Computed values

## polar o-phase (Pca21) HfO2 (100) film with 6 layers of metal ions and vacuum on both sides, polar along c, 1×2 lateral cell, bare faces, Nb–N co-doping (1 Nb for Hf, 1 N for O) per 51 Å², at the outermost cation layer
LDA on r2SCAN+rVV10 geometries results
remark: not checked against measurements; the doped film is only metastable
solution energy (taking up monoclinic NbON and giving off monoclinic HfO2): -0.191 eV per Nb
change on doping in the vacuum-level step (face near the dopants minus far face): -0.26 eV

## polar o-phase (Pca21) ZrO2 (001) film with 6 layers of metal ions and vacuum on both sides, c-axis polarization, (1×2) surface cell, passivated with 2 OH⁻ at the positive polar face and 2 H⁺ at the negative polar face, 1 Nb on Zr sites plus 1 N on O sites in a 53 Å² cell, dopants mid-film
LDA on r2SCAN+rVV10 geometries results
remark: not checked against measurements
solution energy (taking up monoclinic NbON and giving off monoclinic ZrO2): 0.592 eV per Nb